Calculated properties

r2SCAN shifted to the HSE06 gap run on BaCoS2 (P2_1/m) finished: calculated offset of the absorption onset above the band gap = 0.10 eV, photon energy at which the direct absorption coefficient reaches 10 μm⁻¹ = 2.28 eV, absorption coefficient at 589 nm from direct transitions = 0.00 per μm, ideal solar cell efficiency η (thickness L = 0.5 μm, direct absorption) = 16.8 %
r2SCAN+rVV10 shifted to the HSE06 gap run on CaRuCl6 (C2/m) finished: calculated offset of the absorption onset above the band gap = 0.02 eV, photon energy at which the direct absorption coefficient reaches 10 μm⁻¹ = 3.22 eV, absorption coefficient at 589 nm from direct transitions = 2.5 per μm, ideal solar cell efficiency η (thickness L = 0.5 μm, direct absorption) = 16.8 %